Calculated properties

Task: estimate the PBE result for a CLaLi3Se(11-20) slab (P3m1) (6.1 Å thick).
Answer: ionization potential 3.14 eV

Task: estimate the LDA result for a nanosheet of Ge3H (outermost H replaced by F).
Answer: ionization potential 7.23 eV

Q: What does PBEsol give for an ordered CsCl0.2Br0.8(100) slab (I4/m) (16.9 Å thick)?
A: The ionization potential is 5.47 eV.

Q: What does PBEsol give for a Hg5SSe2Te2(11-20) slab (R3m) (6.6 Å thick)?
A: The ionization potential is 5.16 eV.

Q: What does r2SCAN+D4 give for the (110) surface of Li2SiO3 (Cmc21) (4.6 Å film)?
A: The ionization potential is 6.80 eV.

Q: What does PBE+D4 give for a CuPt-ordered In0.5Ga0.5Sb(11-20) slab (8.9 Å thick)?
A: The ionization potential is 4.50 eV.

Q: What does PBEsol give for a CNb2O2Se(100) slab (P2_1) (16.3 Å thick)?
A: The ionization potential is 6.56 eV.

Task: estimate the HSE06 result for a (001) thin film of caesium chloride (approximately 14 Å thick, with Rb on the outermost Cs sites).
Answer: ionization potential 6.99 eV